MnSn$_2$O$_6$ (space group P4$_2$/mnm, tetragonal), neutral manganese-site vacancy ($\mathrm{V_{Mn}}$) / r²SCAN+U / change of the net moment by a vacancy -3 μB
CuHg2AlS4 (space group I-4), neutral S vacancy / HSE06 hybrid DFT / change of the net moment by a vacancy 0.00 μB